First-principles data

r2SCAN run on D022 VPt3 (space group I4/mmm), Cr substituting for V, 1 in 9 finished: DOS within ~0.4 eV of EF = 0.847 states/eV per atom, spin polarization near the Fermi level = 36.51 %, total magnetic moment per cell = 10.43 μ_B, maximum spin magnetic moment on a single atom = 3.086 μ_B
r2SCAN+SOC run on VZr2N2 (space group C2/m), (0 0 1) face, 11.0 Å film finished: DOS within ~0.2 eV of EF = 0.480 states/eV per atom, maximum absolute local orbital moment = 0.041 μ_B
HSE06 run on WZ gallium monoarsenide finished: theoretical widest DOS gap near the Fermi level EF = 1.291 eV, theoretical energy gap between occupied and unoccupied states = 1.291 eV; vs experiment: GaAs (F-43m): band gap = 1.42 eV (298 K, direct)
PBEsol run on BiMnSe2Br, (001) thin film, about 13 Å thick, with Sb for the outermost Bi finished: net magnetization = 0.99 Bohr magnetons per atom
TM run on WScN3 (space group P2_1/m), (0 1 0) face, 5.2 Å film finished: EA = 2.99 eV
SOGGA run on Ga3PdSc2 (space group P6_3/mmc) (remark: doubtful: it includes the strain energy of another functional's geometry) finished: formation enthalpy = -0.76 eV atom⁻¹
PBEsol run on Ni3Rb2S4 (space group Fmmm) finished: theoretical electronic band gap = 0.72 eV
revM06 run on ordered Hf0.5Zr0.5S1.25Se0.75 (space group P3m1), neutral interstitial Li, 36-atom cell finished: theoretical energy gap between occupied and unoccupied states = 0.000 eV, total magnetic moment per cell = 1 μ_B, maximum spin magnetic moment on a single atom = 0.142 μ_B
PBEsol run on Sn3In3Au4 (space group P3m1), Au-site Pt (site 4 of 4), 8.33% Pt finished: DOS within ~0.4 eV of EF = 0.350 states/eV per atom
PET-OMAD-S (machine-learned potential) run on Ga2In5ZnPt8 (space group Amm2) finished: formation enthalpy = -0.41 eV atom⁻¹
r2SCAN run on γ-dinickel orthosilicate, Ni-site Cu, 1 in 8 finished: total magnetic moment per cell = 15 μ_B, maximum spin magnetic moment on a single atom = 1.685 μ_B
r2SCAN+SOC run on SnTi3C (space group Cmcm), neutral Sn-on-C antisite, 30-atom cell (remark: doubtful: the average over energy may be far from the value at the Fermi level itself, and can even change the other way) finished: DOS within ~0.4 eV of EF = 0.645 states/eV per atom